Simulation summary

r²SCAN run on AlGaInN3 in Cmc21, #36 finished: calculated band gap = 1.83 eV